Computed values

We ran rev-vdW-DF2 on W₃MoSe₆Te₂ in Pmm2, No. 25 (sheared by +6.75% between the [010] and [001] axes) (remark: doubtful) and found that its average electron effective mass is 0.77 m₀.
When Ta₂AsP in Imm2, No. 44 (Imm2-ordered, unlike-pair fraction 33%) is calculated with PET-OMat-S (machine-learned potential), the volume per atom is 16.8 Å³ per atom.
When CsPbSiO3F in P-6m2 (on the lattice of CsPbCO3F) is calculated with M05-2X, the calculated band gap E_g is 6.97 eV.
When C₅H₁₃Cl₃N₂Cd in P2₁, No. 4 (at the lattice parameters of C₅H₁₃Cl₃N₂Zn) is calculated with LAK, the reciprocal of the direction-averaged inverse hole effective mass is 2.862 m₀.